TlScSe4 [P4/nbm] by r2SCAN+rVV10 => E<sub>f</sub> -0.93 eV per atom
Heusler YbPd<sub>2</sub>Sn by r²SCAN => magnitude of the Yb spin magnetic moment with spin-orbit coupling 0.29 Bohr magnetons, total spin magnetization with SOC 0.28 μB per formula unit